Computed values

## tetragonal BaSnSO2 in P4/mmm
AM05 results
remark: doubtful: the cell and its end members may not have kept one structure
energy of mixing from BaSnO3 and BaSnS3 in the Pm-3m structure: 201.4 meV/atom